Simulation summary

CH3CH2I adsorbed on Ir(111) precovered with 2.9 CH2CHCH2 per nm², 1.03 nm² cell
functional: RPBE//rev-vdW-DF2
remark: the same calculation in rev-vdW-DF2 missed its lab check on clean surfaces
adsorption energy (negative values indicate binding): 0.79 eV
adsorption energy difference from the bare surface (positive if weaker): 0.94 eV

SiH(CH3)3 adsorbed on F-precovered Mo(110) with 10.7 F atoms per nm², slab cell with a surface area of 1.12 nm²
functional: RPBE//rev-vdW-DF2
remark: the same calculation in rev-vdW-DF2 missed its lab check on clean surfaces; the layer rearranges into a higher form than its reference, and a lower one may exist; the layer has a lower arrangement that the search missed
adsorption energy (negative values indicate binding): -0.30 eV

atomic I on Si-terminated Mo3Si(110) with 6.7 I per nm² preadsorbed, slab cell with a surface area of 1.35 nm²
functional: RPBE//rev-vdW-DF2
remark: the same calculation in rev-vdW-DF2 missed its lab check on clean surfaces
adsorption energy (negative values indicate binding): -0.69 eV
adsorption energy difference from the bare surface (positive if weaker): 1.33 eV

BCl3 on clean monoclinic WO3(001), molecular adsorption, coverage 0.92 nm⁻²
functional: ωB97M-V//r2SCAN+rVV10
remark: not checked against measurements
E_ads (negative for stable adsorption): -0.96 eV

HCl adsorbed on Si-terminated IrSi(011) (axes b < a < c) carrying 8.9 preadsorbed Cl per nm², slab cell with a surface area of 1.57 nm²
functional: optB88-vdW//rev-vdW-DF2
remark: the same calculation in rev-vdW-DF2 missed its lab check on clean surfaces
adsorption energy (negative values indicate binding): -0.23 eV
adsorption energy difference from the bare surface (positive if weaker): 0.13 eV

Si-terminated TaSi2(10-12) with 15.7 Si per nm² preadsorbed plus adsorbed atomic I, slab cell with a surface area of 1.53 nm²
functional: r2SCAN+rVV10//rev-vdW-DF2
remark: the same calculation in rev-vdW-DF2 missed its lab check on clean surfaces; the surface itself rearranges; the layer rearranges into a lower form than its reference; the layer is metastable
adsorption energy (negative values indicate binding): -2.67 eV
adsorption energy difference from the bare surface (positive if weaker): 0.14 eV

SiMe3(NMe2) adsorbed on bare α-Al2O3(1-102), molecular adsorption, coverage 0.82 nm⁻²
functional: r2SCAN+rVV10
remark: not checked against measurements
E_ads (negative for stable adsorption): -1.79 eV

Si2Cl6 on CO-covered, Si-terminated NiSi2(111) (CO coverage 5.2 nm⁻²), slab cell with a surface area of 1.15 nm²
functional: optB88-vdW//rev-vdW-DF2
remark: the same calculation in rev-vdW-DF2 missed its lab check on clean surfaces
adsorption energy (negative values indicate binding): -0.85 eV
adsorption energy difference from the bare surface (positive if weaker): -0.19 eV

BCl3 on the 2×1 reconstructed Si(100) surface terminated by one Br per dimer atom, molecular adsorption, coverage 0.85 nm⁻²
functional: rev-vdW-DF2//r2SCAN+rVV10
remark: not checked against measurements
E_ads (negative for stable adsorption): -0.25 eV

SiH2(NHtBu)2 adsorbed on bare hexagonal La2O3(0001), coverage 0.83 per nm², intact
functional: rev-vdW-DF2//r2SCAN+rVV10
remark: not checked against measurements
E_ads (negative for stable adsorption): -1.39 eV

CH4 adsorbed on a bare GaSb(110) slab, molecular adsorption, coverage 0.63 nm⁻²
functional: ωB97M-V//r2SCAN+rVV10
remark: the same calculation in r2SCAN+rVV10 missed its lab check
E_ads (negative for stable adsorption): -0.22 eV

SiMe3Cl adsorbed on bare rutile GeO2(110), molecular adsorption, coverage 0.93 nm⁻²
functional: r2SCAN+rVV10
remark: not checked against measurements; depends on the slab's thickness; at best metastable, as a reacted form is lower in r2SCAN+rVV10
E_ads (negative for stable adsorption): -1.00 eV